Formula  Symmetry  Method  Result
Ta2VAu2  I4/mmm  r2SCAN  interband contribution to ε2 at 0.5 eV 40; interband contribution to ε2 at 0.75 eV 33; interband contribution to ε2 at 1 eV 27; interband contribution to ε2 at 1.25 eV 21; interband contribution to ε2 at 1.5 eV 22; interband contribution to ε2 at 2 eV 21
Sn2In3IrSc3  P-62m  r2SCAN  interband contribution to ε2 at 3 eV 22; interband contribution to ε2 at 5 eV 8.4
Hf2CaN3  Immm  r2SCAN  interband contribution to ε2 at 0.5 eV 4.7; interband contribution to ε2 at 0.75 eV 6.4; interband contribution to ε2 at 1 eV 6.1; interband contribution to ε2 at 1.25 eV 6.0; interband contribution to ε2 at 1.5 eV 6.6; interband contribution to ε2 at 2 eV 4.2
Y8P4Se3S  R-3m  r2SCAN  interband contribution to ε2 at 3 eV 5.1; interband contribution to ε2 at 5 eV 7.6
Ba4Zn3  I4/mmm  r2SCAN+rVV10  interband contribution to ε2 at 3 eV 5.6; interband contribution to ε2 at 5 eV 2.6
GaSr2SbAs  P2_1/m  r2SCAN+rVV10  interband contribution to ε2 at 3 eV 11; interband contribution to ε2 at 5 eV 8.2
Y4AsTe2S  P2/m  r2SCAN+rVV10  interband contribution to ε2 at 0.5 eV 51; interband contribution to ε2 at 0.75 eV 21; interband contribution to ε2 at 1 eV 8.1; interband contribution to ε2 at 1.25 eV 4.7; interband contribution to ε2 at 1.5 eV 8.7; interband contribution to ε2 at 2 eV 7.1
ScMo5  Cmmm  r2SCAN  interband contribution to ε2 at 3 eV 23; interband contribution to ε2 at 5 eV 16